1. a single Mn adatom on α-cristobalite SiO2(101) with 2.4 OSiMe3 and 2.4 OH per nm², unreacted with the surface: rev-vdW-DF2 (remark: the same calculation in r2SCAN+rVV10 missed its lab check; an atom lies within the surface) binding energy against the free atom (positive if bound) 0.29 eV
2. a single Mo adatom on bare GaAs(110), including any reaction with the surface: HSE06+D3(BJ)//r2SCAN+rVV10 (remark: the same calculation in r2SCAN+rVV10 missed its lab check; may include a change of the surface itself; an atom lies within the surface; it reacts with the surface, and a lower structure may well be missing) binding energy against the free atom (positive if bound) 3.18 eV
3. single Mg atom adsorbed on Co(0001), unreacted with the surface: r2SCAN+rVV10 (remark: this method missed its lab check) binding energy against the free atom (positive if bound) 2.34 eV
4. a single Al adatom on monolayer 1T-HfS2, unreacted with the surface: r2SCAN+rVV10 (remark: this method missed its lab check) binding energy against the free atom (positive if bound) 2.38 eV
5. one molybdenum atom adsorbed on a graphene sheet, unreacted with the surface: GGA-PBEsol (remark: the same calculation in r2SCAN+rVV10 missed its lab check) binding energy against the free atom (positive if bound) 0.80 eV
6. one Pt atom adsorbed on (2×1)-O/Mo(110) with 1/2 ML O at 3-fold hollow sites, including any reaction with the surface: GGA-PBEsol (remark: the same calculation in r2SCAN+rVV10 missed its lab check; may include a change of the surface itself; it reacts with the surface, and a lower structure may well be missing; the program warned about an electronic state) binding energy against the free atom (positive if bound) 5.99 eV
7. single Ru adatom on hydroxylated monoclinic HfO2(-111), with 2.3 terminal OH and 2.3 bridging OH per nm², unreacted with the surface: rev-vdW-DF2 (remark: the same calculation in r2SCAN+rVV10 missed its lab check; the intact adatom is only metastable) binding energy against the free atom (positive if bound) 2.85 eV
8. a single Re adatom on bare TiC(100), unreacted with the surface: GGA-PBEsol (remark: the same calculation in r2SCAN+rVV10 missed its lab check) binding energy against the free atom (positive if bound) 5.51 eV
9. a single Nb adatom on bare rutile TiO2(110), unreacted with the surface: HSE06+D3(BJ)//r2SCAN+rVV10 (remark: the same calculation in r2SCAN+rVV10 missed its lab check; rests on an intact structure that is metastable against reacting with the surface; the program warned about an electronic state; depends on the slab's thickness) binding energy against the free atom (positive if bound) 4.18 eV
10. one Au adatom on F/TiN(111) (θ_F = 1 ML, F on the sites of the next N layer), unreacted with the surface: r2SCAN+rVV10 (remark: this method missed its lab check; the intact adatom is only metastable; an idealized termination) binding energy against the free atom (positive if bound) 0.52 eV
11. lone Sb ad-atom directly on RuO2(110), with no layer in between, unreacted with the surface: RPBE (remark: the same calculation in r2SCAN+rVV10 missed its lab check; the slab's magnetism may be an artefact) binding energy against the free atom (positive if bound) 2.03 eV
12. Ag/1T-SnS2 monolayer (single adatom), unreacted with the surface: GGA-PBEsol (remark: the same calculation in r2SCAN+rVV10 missed its lab check) binding energy against the free atom (positive if bound) 1.94 eV